Calculations on the scandium magnesium silicide Sc3MgSi [P4/nmm, #129] with r2SCAN meta-GGA (remark: the magnetic order is undecided) yield a net moment of 0.00 μB per atom. Calculations on the cobalt manganese selenide Co3MnSe4 [Cm, #8] with r2SCAN+rVV10 yield a net moment of 0.25 μB per atom. Calculations on intermetallic CoRhBi [I-4m2, #119] (double counting: fixed, bands: r2scan, kelvin: 600) with r2SCAN+DMFT at 600 K with a fixed double counting, paramagnetic yield a paramagnet's gap by DMFT of 0.0 eV, a paramagnet's largest lasting local moment along one axis by DMFT of 1.17 μB and a largest instantaneous local moment along one axis by DMFT of 1.68 μB. Calculations on the gadolinium iridium oxide Gd2IrO5 [P-1, #2] with r2SCAN meta-GGA (remark: the magnetic order is undecided) yield a net moment of 0.00 μB per atom. Calculations on intermetallic Gd3Ni2Pb [Cmcm, #63] with r2SCAN meta-GGA yield a volume of 23.9 Å³ per atom. Calculations on GaP3N6 [Pna2_1, #33] with r2SCAN+rVV10 yield a volume of 10.8 Å³ per atom. Calculations on CoNi3Si8 [Pm-3m] with r2SCAN meta-GGA yield a net moment of 0.00 μB per atom. With r2SCAN meta-GGA, we obtain for LuPtAu [P-62m] a net moment of 0.00 μB per atom.